First-principles data

crystal; system; theory; remark; result
aqueous cleavage of the Si-Si bond of SiH(OSiH3)(SiH3)-SiH3 (a cluster model of silicon's native oxide) by water (helped by H3PO4); 3 further explicit waters, etchant at 1 mol/L, associative path; ωB97M-V/C-PCM//B3LYP-D4; "this method missed its lab check; in ωB97M-V/SMD it lies below a neighboring minimum, so is no barrier from that side"; Gibbs free energy change at 25 °C from the separated reactants to the third transition state (2 H transfers) 90.7 kJ/mol
reaction of F⁻ with SiH3-SiH3 in water breaking the Si-Si bond (cluster model of Si); 2 further explicit waters, etchant at 1 mol/L, associative path; DLPNO-CCSD(T)/CBS//B3LYP-D4 plus ωB97M-V/SMD solvation; "this method missed its lab check; no saddle was found, so a constrained structure stands in for it"; Gibbs free energy of TS3 (Si-O bond formation) relative to the separated reactants at 25 °C 75.7 kJ/mol
the aqueous oxidation of the Ga-P bond of Ga(OH)2(H2O)-PH2 (a cluster model of GaP) by H2O2; 6 further explicit waters, etchant at 1 mol/L, multistep oxidation; ωB97M-V/SMD//B3LYP-D4; "this method missed its lab check; probably too high, as this functional overestimates saddles with a long O-O bond; includes the metal's uptake of water; the metal may hold too few waters"; G_rel(TS3) referenced to separated reactants, P-O bond making, Ga-P and O-O bond breaking plus H transfer, 25 °C 93.0 kJ/mol
wet-etch step in which HF and H3O⁺ in water jointly break the Si-Ge bond of the SiGe cluster model Si(OH)3-GeH3; 3 further explicit waters, etchant at 1 mol/L, its parts already together, associative path; PBE0-D3(BJ)/SMD//B3LYP-D4; "this method missed its lab check; in ωB97M-V/SMD it lies below a neighboring minimum, so is no barrier from that side"; Gibbs free energy change at 25 °C from the separated reactants to the third transition state (2 H transfers) 60.6 kJ/mol
aqueous-phase scission of the tin–oxygen bond in Sn(OH)-OSnOH (a molecular model for SnO) by the HF2⁻ ion; 3 further explicit waters, etchant at 1 mol/L, a path on which the metal first binds the new group; ωB97M-V/SMD//B3LYP-D4; "this method missed its lab check; no saddle was found, so a constrained structure stands in for it; includes the metal's uptake of water; the metal may hold too few waters; forms with a further bridge, which can be much lower, were left out"; Gibbs free energy change from the isolated reactants to transition state 3 (tin–oxygen bond scission) at 25 °C -86.0 kJ/mol
silicon nitride wet-etch step in which aqueous H3O⁺ breaks the Si-N bond of the model cluster SiF3-N(SiH3)2 by acid hydrolysis; 2 further explicit waters, etchant at 1 mol/L, associative path; ωB97M-V/C-PCM//B3LYP-D4; "this method missed its lab check; in ωB97M-V/SMD it lies below a neighboring minimum, so is no barrier from that side"; Gibbs energy ΔG of transition state 3 (hydrogen transfer step) with respect to infinitely separated reactants at 25 °C 41.2 kJ/mol
O–O-preserving pathway for Ti–N cleavage by H2O2(aq) in a Ti(OH)3-NH2 cluster representing the oxidized surface of titanium nitride; 3 further explicit waters, etchant at 1 mol/L, a path on which the metal first binds the new group; PBE0-D3(BJ)/SMD//B3LYP-D4; "this method missed its lab check; in ωB97M-V/SMD it lies below a neighboring minimum, so is no barrier from that side; includes the metal's uptake of water; the metal may hold too few waters"; Gibbs energy ΔG of transition state 3 (hydrogen transfer step) with respect to infinitely separated reactants at 25 °C -22.5 kJ/mol
reaction of H3PO4 with YF2(H2O)–OY(OH)2(H2O) (model compound for Y2O3) that cleaves the Y–O linkage in aqueous solution; 3 further explicit waters, etchant at 1 mol/L, a path on which the metal first binds the new group; r2SCAN-D4/SMD//B3LYP-D4; "this method missed its lab check; in ωB97M-V/SMD it lies below a neighboring minimum, so is no barrier from that side; includes the metal's uptake of water; the metal may hold too few waters; forms with a further bridge, which can be much lower, were left out"; Gibbs free energy change from the isolated reactants to transition state 3 (yttrium–oxygen bond scission) at 25 °C -144.1 kJ/mol
HF–H3PO4 mixed-etchant cleavage of the Si-O bond of Si(OH)F2-OH in aqueous solution; 3 further explicit waters, etchant at 1 mol/L, its parts already together, associative path; PBE0-D3(BJ)/SMD//B3LYP-D4; "this method missed its lab check; a structure keeps a stray imaginary mode"; Gibbs free energy change from the isolated reactants to transition state 3 (silicon–oxygen bond scission) at 25 °C 26.9 kJ/mol
aqueous cleavage of the Si-O bond of the silicon oxynitride cluster model Si(NH2)(OH)2-OSiH3 by OH⁻ with N(CH3)4⁺; 3 further explicit waters, etchant at 1 mol/L, its parts already together, associative path; PBE0-D3(BJ)/SMD//B3LYP-D4; "this method missed its lab check; in ωB97M-V/SMD it lies below a neighboring minimum, so is no barrier from that side"; Gibbs energy ΔG of transition state 3 (hydrogen transfer step) with respect to infinitely separated reactants at 25 °C -6.8 kJ/mol
Al–N oxidation by Br2(aq) in AlN modeled as the Al(OH)2(H2O)-NH2 cluster; 3 further explicit waters, etchant at 1 mol/L, multistep oxidation; ωB97M-V/SMD//B3LYP-D4; "this method missed its lab check; a structure keeps a stray imaginary mode; includes the metal's uptake of water; the metal may hold too few waters"; Gibbs free energy change from the isolated reactants to transition state 3 (aluminum–nitrogen bond scission) at 25 °C 29.2 kJ/mol
the aqueous cleavage of the Si-N bond of Si(CH2SiH3)(OH)2-NHSiH3 (a cluster model of SiCN) by F⁻ with NH4⁺; 3 further explicit waters, etchant at 1 mol/L, its parts already together, associative path; ωB97M-V/SMD//B3LYP-D4; "this method missed its lab check; in ωB97M-V/SMD it lies below a neighboring minimum, so is no barrier from that side"; "Gibbs energy ΔG of transition state 3 (hydrogen transfer step) with respect to infinitely separated reactants at 25 °C 31.0 kJ/mol; G(TS4) − G(separated reactants) for Si-N cleavage at 25 °C 33.6 kJ/mol"
reaction of HF with Ga(OH)2(H2O)–AsH2 (model compound for GaAs) that cleaves the Ga–As linkage in aqueous solution; 1 further explicit water, etchant at 1 mol/L, a path on which the metal first binds the new group; LC-ωPBE-D3(BJ)/SMD//B3LYP-D4; "this method missed its lab check; in ωB97M-V/SMD it lies below a neighboring minimum, so is no barrier from that side; includes the metal's uptake of water; the metal may hold too few waters"; Gibbs free energy change from the isolated reactants to transition state 3 (gallium–arsenic bond scission) at 25 °C -3.3 kJ/mol
reaction of Si(OH)F2-OH with water, assisted by H3PO4, that cleaves its Si-O bond in aqueous solution; 3 further explicit waters, etchant at 1 mol/L, associative path; ωB97M-V/SMD//B3LYP-D4; "this method missed its lab check; in ωB97M-V/SMD it lies below a neighboring minimum, so is no barrier from that side"; Gibbs energy ΔG of transition state 3 (hydrogen transfer step) with respect to infinitely separated reactants at 25 °C 25.4 kJ/mol
reaction of HCl with Al(OH)2(H2O)–PH2 (model compound for AlP) that cleaves the Al–P linkage in aqueous solution; 3 further explicit waters, etchant at 1 mol/L, its parts already together, a path on which the metal first binds the new group; PBE0-D3(BJ)/SMD//B3LYP-D4; "this method missed its lab check; in ωB97M-V/SMD it lies below a neighboring minimum, so is no barrier from that side; includes the metal's uptake of water; the metal may hold too few waters"; Gibbs free energy change from the isolated reactants to transition state 3 (aluminum–phosphorus bond scission) at 25 °C -64.8 kJ/mol
aqueous cleavage of the Si-Si bond of SiH(OSiH3)2-SiH3 (a cluster model of silicon's native oxide) by water (helped by NH3); 3 further explicit waters, etchant at 1 mol/L, associative path; r2SCAN-D4/SMD//B3LYP-D4; "this method missed its lab check; in ωB97M-V/SMD it lies below a neighboring minimum, so is no barrier from that side"; Gibbs energy ΔG of transition state 3 (hydrogen transfer step) with respect to infinitely separated reactants at 25 °C 6.2 kJ/mol
H3PO4-assisted Si-O hydrolysis step in aqueous etching of SiO2 (modeled by the Si(OSiH3)(OH)F-OSiH3 cluster); 3 further explicit waters, etchant at 1 mol/L, associative path; PBE0-D3(BJ)/SMD//B3LYP-D4; this method missed its lab check; Gibbs energy ΔG of transition state 3 (hydrogen transfer step) with respect to infinitely separated reactants at 25 °C 48.9 kJ/mol
HF/H3PO4-mediated aqueous cleavage of the B-O bond, borosilicate glass cluster model B(OH)F-OSi(OH)3; 3 further explicit waters, etchant at 1 mol/L, its parts already together, associative path; ωB97M-V/SMD//B3LYP-D4; "this method missed its lab check; no saddle was found, so a constrained structure stands in for it"; free-energy change from the separated reactants to the third transition state at 25 °C (breaking of the B-O bond and transfer of 2 H) 27.6 kJ/mol
the aqueous cleavage of the Sn-O bond of SnF3-OSi(OH)3 (a cluster model of a silicate of Sn) by F⁻; 3 further explicit waters, etchant at 1 mol/L, a path on which the metal first binds the new group; r2SCAN-D4/SMD//B3LYP-D4; "this method missed its lab check; no saddle was found, so a constrained structure stands in for it; includes the metal's uptake of water; the metal may hold too few waters; forms with a further bridge, which can be much lower, were left out"; Gibbs free energy change from the isolated reactants to transition state 3 (tin–oxygen bond scission) at 25 °C -108.7 kJ/mol
Hf–N bond cleavage in Hf(OH)3-NHHf(OH)3 (a cluster model of an oxidized hafnium nitride surface) by H3PO4 in aqueous solution; 3 further explicit waters, etchant at 1 mol/L, a path on which the metal first binds the new group; ωB97M-V/C-PCM//B3LYP-D4; "this method missed its lab check; no saddle was found, so a constrained structure stands in for it; includes the metal's uptake of water; the metal may hold too few waters; forms with a further bridge, which can be much lower, were left out"; Gibbs free energy change from the isolated reactants to transition state 3 (hafnium–nitrogen bond scission) at 25 °C -195.3 kJ/mol
the aqueous cleavage of the Si-Si bond of Si(OH)3-Si(OH)3 (a cluster model of silicon) by F⁻; 3 further explicit waters, etchant at 1 mol/L, associative path; r2SCAN-D4/SMD//B3LYP-D4; "this method missed its lab check; in ωB97M-V/SMD it lies below a neighboring minimum, so is no barrier from that side"; Gibbs energy ΔG of transition state 3 (hydrogen transfer step) with respect to infinitely separated reactants at 25 °C 22.3 kJ/mol
rupture of the B-O bond in the BSG cluster model BF2-OSi(OH)3 by 2HF (aq); 3 further explicit waters, etchant at 1 mol/L, its parts already together, associative path; ωB97M-V/C-PCM//B3LYP-D4; "this method missed its lab check; no saddle was found, so a constrained structure stands in for it"; Gibbs free energy change from the isolated reactants to transition state 3 (boron–oxygen bond scission) at 25 °C 53.1 kJ/mol